DFT results

Crystal, Case, Theory, Remark, seg. energy w.r.t. film centre (negative = favourable) [eV per N]
free-standing (111) slab of polar orthorhombic (Pca21) Hf0.5Zr0.5O2 with 6 cation layers, "polar axis c, Hf and Zr in alternate planes, with 1 × (OH⁻ added on the positive face and H⁺ added on the negative face), doped with 2 N for O and 1 O vacancy per 45 Å² cell, dopants in the outermost cation layer at the polarization's negative face", PBEsol on r²SCAN+rVV10 geometries, the same calculation in r2SCAN+rVV10 missed its lab check; includes a lasting rearrangement of the host, -0.603